ωB97M-V/SMD//B3LYP-D4 gives the aqueous cleavage of the Si-O bond of Si(OH)3-OPO(OH)2 (a cluster model of phosphosilicate glass) by HO2⁻ (keeping its O-O bond) (3 further explicit waters, etchant at 1 mol/L, associative path) (remark: this method missed its lab check; the change with temperature is unreliable) an activation free energy at 80 °C (largest rise from the reactants or any earlier minimum) of 65.9 kJ mol⁻¹ and a decadic logarithm of the Eyring–Polanyi rate per bond in s⁻¹ at 80 °C with etchant at 1 mol dm⁻³ of 3.1. r2SCAN+rVV10 predicts that Si(OEt)4 adsorbed on a free monolayer of WS2 (molecularly adsorbed at 0.72 per nm²) has a shortest adsorbate-surface H(ads)···S(surf) contact (non-bonded) of 2.86 Å. DFT (r2SCAN) gives one additional H atom incorporated in an amorphous Ta75Si25 matrix (single cell, highest saddle point on the lowest-barrier percolation path, Ta neighbors at 1.85, 1.89 and 1.91 Å) (remark: a learned potential made the glass) a magnitude of the imaginary mode of H in a rigid host, lowest of three modes of 850 cm^-1, a second-highest of the three vibrational frequencies of H in the frozen host of 1320 cm^-1 and a frequency of the highest of three localized H vibrations with the host held fixed of 1908 cm^-1. hybrid DFT (HSE06) gives Cl_O in amorphous Ga-Zn oxide (Ga:Zn = 1:1) (3-fold O site, pre-defect distances 1.86/1.87 Å to Ga and 1.93 Å to Zn) (remark: a learned potential made the glass; not checked against measurements; one site in one model) a Fermi level, counted upwards from the conduction band minimum, at which the ion takes two electrons and parts into a neutral O vacancy and a distant ion (charge +1) of -0.42 eV.